r²SCAN predicts that LaCuBN in P4/nmm has a bulk modulus B0 of 137 GPa.

PBEsol gives KSeO4 in P-1 a bulk modulus B0 of 17 GPa.

PBEsol predicts that Hf₂Sn in No. 139 has a bulk modulus B0 of 123 GPa.

PBEsol gives ordered InAs₀.₅Sb₀.₅ in No. 156 a bulk modulus B0 of 48 GPa.